First-principles data

According to r²SCAN+rVV10, a gain peak (mostly the O-H stretch of OH bonded to Ge) in the infrared difference spectrum (after less before, reacting groups only, field normal to the surface, 20 cm-1 line width) of the step H2O(g) → OH* + H* (at the two atoms of one dimer (bare Ge and bare Ge)) on otherwise H-covered Si(001)-2×1 (2.4 nm² cell) (remark: not checked against measurements; the product may have lower forms) has an IR intensity gain per cell, expressed as a single line of equal peak height of 16 km/mol.